Computed values

compound & space group & case & theory & remark & result \\
\hline
Mo-Ru compound Mo₂Ru₃ & P3m1 & - & r2SCAN & - & volume 14 Å³/atom \\
copper cadmium aluminum sulfide CuCdAlS₃ & Cm & - & PBEsol & - & theoretical smallest direct gap 0.727 eV \\
NbSeBr2 & C2 & - & rev-vdW-DF2 & doubtful & hole mass (harmonic mean over directions) 5.404 m_e \\
Co-Ga compound Co₄Ga & I4/m & -1.2% biaxial strain parallel to (001) & r2SCAN & - & theoretical band gap 0.0 eV \\